Simulation summary

Formula, Symmetry, Theory, Volume per atom [Å3/atom]
Au2 Sb1 Sr2, Immm, BLYP, 30.4
Ti5WGe2Si2, Cmmm, r2SCAN, 15.3